First-principles data

[r2SCAN on r2SCAN+rVV10 geometries] a-HfO2 (6.7 OH/nm²), Cl atom (in Cl2Hf; bonded to Hf; accepting an H bond from O) of the adsorbed product of the step O-H* + O-HfCl3* → (O)2HfCl2* + HCl (earlier: HfCl4 binds at O-H and loses Cl as HCl), coverage 0.84 per nm² (remark: one small patch, and a learned potential made the glass; the product may have lower forms): Cl Bader charge (ground state) = -0.69 e, atoms-in-molecules (AIM) charge on Cl with the core vacancy present and its charge counted = 0.07 e, core-hole-induced increase in the adsorbate's Bader electron count (overestimates CT) = 0.25
[r2SCAN on r2SCAN+rVV10 geometries] Al2O3(0001) (α phase, clean surface), Cl atom (bonded to Sn; one of 2 alike) of intact adsorbed SnCl4, coverage 0.73 per nm² (remark: partly dissociated, with a bond stretched by over 18%; at best metastable, as a reacted form is lower): Cl Bader charge (ground state) = -0.56 e, atoms-in-molecules (AIM) charge on Cl with the core vacancy present and its charge counted = 0.09 e, core-hole-induced increase in the adsorbate's Bader electron count (overestimates CT) = 0.19, range (max − min) of Cl 2p3/2 shifts over like atoms in the initial-state approximation = 0.16 eV